DFT results

- In3SbSe2 (I4/mmm): r2SCAN+rVV10 average imaginary part of the interband relative permittivity (800–2500 nm) 14